Computed values

At the r²SCAN+D3(BJ) level, 4H-silicon carbide shows a ΔE relative to R3m of -0.07 meV/atom.